Simulation summary

adsorbate-free RuO2(110), ordered monolayer of the carboxylic acid C19H38O2 (R-COOH → RCOO* + H*, R = octadecyl, H* on a surface anion)
functional: rev-vdW-DF2
remark: not checked against measurements; r2SCAN+rVV10's magnetism here may be an artefact; a small difference, which magnifies errors; at one density or more, not every molecule is bonded to the surface; at one density or more, protons moved, so the layer isn't quite the equation's product; at one density or more, without spin, though the layer may be magnetic
grafting energy per additional molecule between grafting densities of 3.40 and 5.10 nm⁻² (negative = favourable): -1.8 eV

unmodified platinum (111), ordered monolayer of the amine C10H6F17N (R-NH2 → RNH2*, R = 1H,1H,2H,2H-perfluorodecyl)
functional: r²SCAN+rVV10 on rev-vdW-DF2 geometries
remark: not checked against measurements; a small difference, which magnifies errors
grafting energy per additional molecule between grafting densities of 2.50 and 3.00 nm⁻² (negative = favourable): -1.9 eV
grafting energy per additional molecule between grafting densities of 3.00 and 3.75 nm⁻² (negative = favourable): -1.5 eV

α-quartz SiO2(0001) with 9.7 geminal silanols per nm², ordered monolayer of the aminosilane C22H49NSi (O-H* + R-SiMe2(NMe2) → O-SiMe2R* + HNMe2, R = octadecyl)
functional: rev-vdW-DF2
remark: not checked against measurements; a small difference, which magnifies errors
grafting energy per additional molecule between grafting densities of 2.44 and 3.25 nm⁻² (negative = favourable): -0.8 eV

adsorbate-free TiN(100), ordered monolayer of the thiol C8H18S (R-SH → RS* + ½ H2, R = octyl)
functional: r²SCAN+rVV10 on rev-vdW-DF2 geometries
remark: not checked against measurements; a small difference, which magnifies errors
grafting energy per additional molecule between grafting densities of 3.20 and 3.74 nm⁻² (negative = favourable): -1.5 eV

unmodified tantalum (110), ordered monolayer of the carboxylic acid C8H8O2 (R-COOH → RCOO* + ½ H2, R = benzyl)
functional: BEEF-vdW on rev-vdW-DF2 geometries
remark: not checked against measurements; a small difference, which magnifies errors; at one density or more, a carboxylate has bent over, and binds through its carbon too
grafting energy per additional molecule between grafting densities of 3.72 and 4.35 nm⁻² (negative = favourable): -1.1 eV
grafting energy per additional molecule between grafting densities of 4.35 and 5.21 nm⁻² (negative = favourable): 0.6 eV

bare tetragonal SrTiO3(001), SrO-ended, ordered monolayer of the carboxylic acid C7H6O2 (R-COOH → RCOO* + H*, R = phenyl, H* on a surface anion)
functional: r²SCAN+rVV10 on rev-vdW-DF2 geometries
remark: not checked against measurements; a small difference, which magnifies errors
grafting energy per additional molecule between grafting densities of 2.20 and 3.30 nm⁻² (negative = favourable): -2.4 eV
grafting energy per additional molecule between grafting densities of 3.30 and 4.95 nm⁻² (negative = favourable): -1.9 eV

unmodified gold (111), ordered monolayer of the sulfonic acid C6H6O3S (R-SO3H → RSO3* + ½ H2, R = phenyl)
functional: rev-vdW-DF2
remark: not checked against measurements; without the herringbone reconstruction; a small difference, which magnifies errors
grafting energy per additional molecule between grafting densities of 3.43 and 3.92 nm⁻² (negative = favourable): -1.0 eV
grafting energy per additional molecule between grafting densities of 3.92 and 4.58 nm⁻² (negative = favourable): -1.2 eV

α-Al2O3 (surface orientation (0001), no adsorbates), ordered monolayer of the carboxylic acid C19H38O2 (R-COOH → RCOO* + H*, R = octadecyl, H* on a surface anion)
functional: BEEF-vdW on rev-vdW-DF2 geometries
remark: not checked against measurements; a small difference, which magnifies errors
grafting energy per additional molecule between grafting densities of 2.56 and 3.41 nm⁻² (negative = favourable): -3.5 eV

unmodified aluminum (111), ordered monolayer of the carboxylic acid C7H6O2 (R-COOH → RCOO* + ½ H2, R = phenyl)
functional: rev-vdW-DF2
remark: not checked against measurements; a thicker slab binds a little more weakly; a small difference, which magnifies errors
grafting energy per additional molecule between grafting densities of 3.63 and 4.15 nm⁻² (negative = favourable): -2.6 eV
grafting energy per additional molecule between grafting densities of 4.15 and 4.84 nm⁻² (negative = favourable): -2.2 eV

bare Ni(111), ordered monolayer of the sulfonic acid C12H26O3S (R-SO3H → RSO3* + ½ H2, R = dodecyl)
functional: r²SCAN+rVV10 on rev-vdW-DF2 geometries
remark: not checked against measurements; a small difference, which magnifies errors
grafting energy per additional molecule between grafting densities of 3.21 and 3.85 nm⁻² (negative = favourable): -2.1 eV
grafting energy per additional molecule between grafting densities of 3.85 and 4.81 nm⁻² (negative = favourable): -2.3 eV

clean hexagonal La2O3(0001), ordered monolayer of the phosphonic acid C18H39O3P (R-PO(OH)2 → RPO3H* + H*, R = octadecyl, H* on a surface anion)
functional: rev-vdW-DF2
remark: not checked against measurements; a small difference, which magnifies errors; at one density or more, protons moved, so the layer isn't quite the equation's product; at one density or more, includes a rearrangement of the surface
grafting energy per additional molecule between grafting densities of 2.99 and 3.74 nm⁻² (negative = favourable): -4.5 eV
grafting energy per additional molecule between grafting densities of 3.74 and 4.99 nm⁻² (negative = favourable): 0.3 eV

adsorbate-free AlN(10-10), ordered monolayer of the phosphonic acid C12H27O3P (R-PO(OH)2 → RPO3H* + H*, R = dodecyl, H* on a surface anion)
functional: rev-vdW-DF2
remark: not checked against measurements; a small difference, which magnifies errors; at one density or more, protons moved, so the layer isn't quite the equation's product; at one density or more, the molecules pull a cation off the surface, and may etch it
grafting energy per additional molecule between grafting densities of 3.24 and 4.32 nm⁻² (negative = favourable): -3.8 eV

uncoated rutile-phase GeO2(110), ordered monolayer of the thiol C4H10S (R-SH → RS* + H*, R = butyl, H* on a surface anion)
functional: BEEF-vdW on rev-vdW-DF2 geometries
remark: not checked against measurements; sensitive to the slab's thickness; a small difference, which magnifies errors; at one density or more, not every molecule is bonded to the surface; at one density or more, protons moved, so the layer isn't quite the equation's product
grafting energy per additional molecule between grafting densities of 3.74 and 4.20 nm⁻² (negative = favourable): -2.1 eV

uncoated rutile-phase TiO2(110), ordered monolayer of the carboxylic acid C12H24O3 (R-COOH → RCOO* + H*, R = 11-hydroxyundecyl, H* on a surface anion)
functional: r²SCAN+rVV10 on rev-vdW-DF2 geometries
remark: not checked against measurements; sensitive to the slab's thickness; a small difference, which magnifies errors
grafting energy per additional molecule between grafting densities of 2.61 and 3.49 nm⁻² (negative = favourable): -2.5 eV

unmodified rhodium (111), ordered monolayer of the phosphonic acid C11H26NO3P (R-PO(OH)2 → RPO3H* + ½ H2, R = 11-aminoundecyl)
functional: optB88-vdW on rev-vdW-DF2 geometries
remark: not checked against measurements; a small difference, which magnifies errors
grafting energy per additional molecule between grafting densities of 3.22 and 4.02 nm⁻² (negative = favourable): -3.3 eV
grafting energy per additional molecule between grafting densities of 4.02 and 4.60 nm⁻² (negative = favourable): -2.8 eV

adsorbate-free GaN(10-10), ordered monolayer of the amine C12H27N (R-NH2 → RNH2*, R = dodecyl)
functional: rev-vdW-DF2
remark: not checked against measurements; a small difference, which magnifies errors; at one density or more, protons moved, so the layer isn't quite the equation's product
grafting energy per additional molecule between grafting densities of 2.43 and 3.04 nm⁻² (negative = favourable): -3.9 eV
grafting energy per additional molecule between grafting densities of 3.04 and 4.06 nm⁻² (negative = favourable): -2.3 eV

uncoated rutile-phase SnO2(110), ordered monolayer of the carboxylic acid C9H18O2 (R-COOH → RCOO* + H*, R = octyl, H* on a surface anion)
functional: r²SCAN+rVV10 on rev-vdW-DF2 geometries
remark: not checked against measurements; sensitive to the slab's thickness; a small difference, which magnifies errors
grafting energy per additional molecule between grafting densities of 2.33 and 3.11 nm⁻² (negative = favourable): -2.5 eV

adsorbate-free NiAl(110), ordered monolayer of the phosphonic acid C11H25O3P (R-PO(OH)2 → RPO3H* + ½ H2, R = undecyl)
functional: optB88-vdW on rev-vdW-DF2 geometries
remark: not checked against measurements; a small difference, which magnifies errors
grafting energy per additional molecule between grafting densities of 3.46 and 4.33 nm⁻² (negative = favourable): -4.4 eV

bare TiC(100), ordered monolayer of the thiol C10H5F17S (R-SH → RS* + ½ H2, R = 1H,1H,2H,2H-perfluorodecyl)
functional: optB88-vdW on rev-vdW-DF2 geometries
remark: not checked against measurements; a small difference, which magnifies errors
grafting energy per additional molecule between grafting densities of 2.68 and 3.06 nm⁻² (negative = favourable): -0.8 eV
grafting energy per additional molecule between grafting densities of 3.06 and 3.57 nm⁻² (negative = favourable): -1.8 eV

bare CoSi2(111), ending in a Si-Co-Si trilayer, ordered monolayer of the carboxylic acid C9H18O2 (R-COOH → RCOO* + ½ H2, R = octyl)
functional: BEEF-vdW on rev-vdW-DF2 geometries
remark: not checked against measurements; a small difference, which magnifies errors; at one density or more, includes a rearrangement of the surface
grafting energy per additional molecule between grafting densities of 4.10 and 5.47 nm⁻² (negative = favourable): 3.4 eV

bare RuAl(110), ordered monolayer of the thiol C8H18S (R-SH → RS* + ½ H2, R = octyl)
functional: BEEF-vdW on rev-vdW-DF2 geometries
remark: not checked against measurements; r2SCAN+rVV10's magnetism here may be an artefact; a small difference, which magnifies errors
grafting energy per additional molecule between grafting densities of 3.19 and 3.99 nm⁻² (negative = favourable): -2.5 eV
grafting energy per additional molecule between grafting densities of 3.99 and 5.32 nm⁻² (negative = favourable): -1.4 eV

bare W(110), ordered monolayer of C6H6O (R-OH → RO* + ½ H2, R = phenyl)
functional: optB88-vdW on rev-vdW-DF2 geometries
remark: not checked against measurements; a small difference, which magnifies errors; at one density or more, a ring has leant over, and binds through its carbons
grafting energy per additional molecule between grafting densities of 3.54 and 4.04 nm⁻² (negative = favourable): -5.2 eV
grafting energy per additional molecule between grafting densities of 4.04 and 4.72 nm⁻² (negative = favourable): -1.2 eV

unmodified copper (100), ordered monolayer of the alcohol C12H26O (R-OH → RO* + ½ H2, R = dodecyl)
functional: BEEF-vdW on rev-vdW-DF2 geometries
remark: not checked against measurements; a small difference, which magnifies errors
grafting energy per additional molecule between grafting densities of 3.94 and 4.51 nm⁻² (negative = favourable): -1.9 eV
grafting energy per additional molecule between grafting densities of 4.51 and 5.26 nm⁻² (negative = favourable): 0.5 eV

uncoated wurtzite-phase ZnO (10-10), ordered monolayer of the amine C8H19N (R-NH2 → RNH2*, R = octyl)
functional: optB88-vdW on rev-vdW-DF2 geometries
remark: not checked against measurements; a small difference, which magnifies errors
grafting energy per additional molecule between grafting densities of 2.98 and 3.98 nm⁻² (negative = favourable): -1.9 eV
grafting energy per additional molecule between grafting densities of 3.98 and 4.47 nm⁻² (negative = favourable): -1.6 eV

β-Si3N4(0001) terminated with 6.0 OH nm⁻² and 6.0 NH nm⁻², ordered monolayer of the silanetriol C11H27NO3Si (O-H* + R-Si(OH)3 → O-Si(OH)2R* + H2O, R = 11-aminoundecyl)
functional: BEEF-vdW on rev-vdW-DF2 geometries
remark: not checked against measurements; the silanes aren't cross-linked; the uncoated surface has a lower, rebuilt form; a small difference, which magnifies errors
grafting energy per additional molecule between grafting densities of 2.00 and 4.00 nm⁻² (negative = favourable): -0.3 eV

clean β-Ga2O3 (010) surface, ordered monolayer of the alcohol C8H18O (R-OH → RO* + H*, R = octyl, H* on a surface anion)
functional: optB88-vdW on rev-vdW-DF2 geometries
remark: not checked against measurements; the uncoated surface has a lower, rebuilt form; a small difference, which magnifies errors; at one density or more, includes a rearrangement of the surface
grafting energy per additional molecule between grafting densities of 1.46 and 2.91 nm⁻² (negative = favourable): -2.2 eV
grafting energy per additional molecule between grafting densities of 2.91 and 4.37 nm⁻² (negative = favourable): -2.5 eV

bare (-111)-oriented monoclinic ZrO2 surface, ordered monolayer of the carboxylic acid C13H23F3O2 (R-COOH → RCOO* + H*, R = 12,12,12-trifluorododecyl, H* on a surface anion)
functional: optB88-vdW on rev-vdW-DF2 geometries
remark: not checked against measurements; a small difference, which magnifies errors
grafting energy per additional molecule between grafting densities of 2.25 and 4.51 nm⁻² (negative = favourable): -2.6 eV

adsorbate-free MgO(100), ordered monolayer of the carboxylic acid C11H5F17O2 (R-COOH → RCOO* + H*, R = 1H,1H,2H,2H-perfluorodecyl, H* on a surface anion)
functional: r²SCAN+rVV10 on rev-vdW-DF2 geometries
remark: not checked against measurements; a small difference, which magnifies errors
grafting energy per additional molecule between grafting densities of 2.84 and 3.25 nm⁻² (negative = favourable): -3.0 eV
grafting energy per additional molecule between grafting densities of 3.25 and 3.79 nm⁻² (negative = favourable): -3.0 eV

bare Co(0001), ordered monolayer of the carboxylic acid C13H10O2 (R-COOH → RCOO* + ½ H2, R = biphenyl-4-yl)
functional: r²SCAN+rVV10 on rev-vdW-DF2 geometries
remark: not checked against measurements; a small difference, which magnifies errors
grafting energy per additional molecule between grafting densities of 3.17 and 3.81 nm⁻² (negative = favourable): -2.5 eV
grafting energy per additional molecule between grafting densities of 3.81 and 4.76 nm⁻² (negative = favourable): -2.0 eV

Si(111), with one OH on each top Si atom, ordered monolayer of the aminosilane C16H37NSi (O-H* + R-SiMe2(NMe2) → O-SiMe2R* + HNMe2, R = dodecyl)
functional: BEEF-vdW on rev-vdW-DF2 geometries
remark: not checked against measurements; a small difference, which magnifies errors; at one density or more, includes a rearrangement of the surface
grafting energy per additional molecule between grafting densities of 2.61 and 3.13 nm⁻² (negative = favourable): 1.5 eV

bare WC(0001), ending in W, ordered monolayer of the amine C12H27N (R-NH2 → RNH2*, R = dodecyl)
functional: optB88-vdW on rev-vdW-DF2 geometries
remark: not checked against measurements; a small difference, which magnifies errors
grafting energy per additional molecule between grafting densities of 3.90 and 4.55 nm⁻² (negative = favourable): -2.4 eV
grafting energy per additional molecule between grafting densities of 4.55 and 5.47 nm⁻² (negative = favourable): -1.8 eV

unmodified niobium (110), ordered monolayer of the carboxylic acid C13H26O2 (R-COOH → RCOO* + ½ H2, R = dodecyl)
functional: rev-vdW-DF2
remark: not checked against measurements; a small difference, which magnifies errors; at one density or more, a carboxylate has bent over, and binds through its carbon too
grafting energy per additional molecule between grafting densities of 3.72 and 4.34 nm⁻² (negative = favourable): -3.3 eV
grafting energy per additional molecule between grafting densities of 4.34 and 5.21 nm⁻² (negative = favourable): -2.8 eV